First-principles data

Compound & Space group & Case & Method & Remark & Result \\
\hline
Pd7 V1 & No. 139 & - & HSEsol & - & calculated bandgap 0.0 eV \\
Hf2 N4 Ti1 V1 (11-20) surface & No. 166 & 6.2 Å film & DFT-HSE06 & - & workfunction 3.0 eV \\
Cu5 Rh2 (110) surface & No. 15 & 8.3 Å film & WC & doubtful: it includes the strain energy of another functional's geometry & γ_surf 2.1 J/m^2 \\
Co1 Ge2 Ni5 & No. 55 & Si replacing Ge (Si_Ge), 1 in 8 & DFT-HSE06 & doubtful: it includes the strain energy of another functional's geometry & energy of substitution -0.6 eV \\
S3 Zr1 & No. 11 & Co replacing S (Co_S) (site 1 of 3), 1 in 24 & HSEsol & - & calculated electronic gap between occupied and empty levels 0.581 eV; cell spin magnetic moment 1 μ_B; highest spin magnetic moment among all atomic sites 1.619 μ_B \\
Bi3 Fe4 La1 O12 & No. 6 & - & r2SCAN0 & - & calculated largest energy gap near the Fermi level 3.504 eV; calculated electronic gap between occupied and empty levels 3.504 eV; highest spin magnetic moment among all atomic sites 4.264 μ_B \\
Au1 Cu5 Sn6 & No. 162 & - & DFT-r2SCAN & - & formation energy from the elements 0.0 eV per atom \\
Au2 Rh1 Sc3 & No. 123 & - & HSE12s+SOC & doubtful & DOS near EF (about ±0.2 eV) 0.449 states/eV per atom \\
Cd1 S3 Te1 Zn3 (010) surface & No. 8 & 7.9 Å film & DFT-HSE06 & - & E_vac − E_VBM 6.2 eV \\
In1 Zn5 Zr6 (001) surface & No. 71 & 13.1 Å film & r2SCAN+SOC & doubtful: it includes the strain energy of another functional's geometry & γ_surf 1.8 J/m^2 \\
Ba1 Cu1 Se3 Sn1 (001) surface & No. 11 & 8.6 Å film & DFT-r2SCAN & doubtful: the cells may differ in a second way, such as a distortion that only some of them made, so their differences needn't come from the stated change & calculated bandgap 0.0 eV \\
Au1 Bi2 Te1 & No. 166 & neutral Au on the Bi site (Au_Bi), 28-atom cell, from the pure elements & N12 & doubtful: it includes the strain energy of another functional's geometry & E_f 0.3 eV \\
Au1 Ba2 P1 (110) surface & No. 225 & 8.3 Å film & DFT-HSE06 & - & E_vac − E_VBM 3.1 eV \\
Ga3Al2N2As3 & Cm & - & DFT-PBEsol & - & length of lattice vector a 19.05 Å; length of lattice vector b 3.641 Å; c 5.125 Å \\
ZrTe2 & P63mc & Y substituting for Zr, 25% Y & HISS+SOC & - & DOS near EF (about ±0.4 eV) 0.212 states/eV per atom \\
Ca2 Pt3 Sb1 & No. 166 & neutral Sb on the Pt site (Sb_Pt), 24-atom cell, from the pure elements & MS1 & doubtful: it includes the strain energy of another functional's geometry & E_f 1.2 eV \\